| Compound | Space group | Theory | Remark | Result |
|---|---|---|---|---|
| Ca3SbBr3 | Pm-3m | PET-MAD-S 1.6 (machine-learned potential) | - | ΔH_f -2.0 eV per atom |
| MgMnPt4Au2N2 | I4/mmm | HISS | not the ground state | computed E_g 0.0 eV |
| Sc3Ir2Ni | Cmmm | HSE06 | doubtful: it includes the strain energy of another functional's geometry | ΔH_f -1.0 eV per atom |
| SnGeS2 | Pm | HSE06 | - | computed E_g 0.4 eV |